HSE06 on r²SCAN+rVV10 geometries predicts that Gd in place of Zr at the 180° domain wall on (100) in polar orthorhombic (Pca21) ZrO2 (with the tetragonal pattern kept and the polar layers in register, charge -1, defect at (0, 0, 0) of the non-polar parent's cell, one defect per 51 Å² of wall, wall moving with oxygen staying in its cation tetrahedron) (remark: not checked against measurements; the fixed cell favours places midway through a step; depends on the cell's width; uncorrected for its images' field, which can attract the wall) has an activation energy of the single wall step that crosses the defect, taken in the easier direction of 0.000 eV, an Ea for the wall step through the defect, harder direction of 0.001 eV, an overall barrier to wall passage through the defect, lower-barrier direction of 0.299 eV and a maximum cumulative energy rise as the domain wall passes the defect, harder direction of 0.301 eV.
r²SCAN on r²SCAN+rVV10 geometries predicts that Sc in place of Ti at the 180° domain wall on (100) in tetragonal BaTiO3 (with a and b clamped to SrTiO3, charge -1, defect at (0.5, 0.5, 0.5) of the non-polar parent's cell, one defect per 65 Å² of wall, wall moving held flat) (remark: not checked against measurements; uncorrected for its images' field, which can attract the wall) has an activation energy of the single wall step that crosses the defect, taken in the easier direction of 0.163 eV, an Ea for the wall step through the defect, harder direction of 0.163 eV, an overall barrier to wall passage through the defect, lower-barrier direction of 0.368 eV and a maximum cumulative energy rise as the domain wall passes the defect, harder direction of 0.369 eV.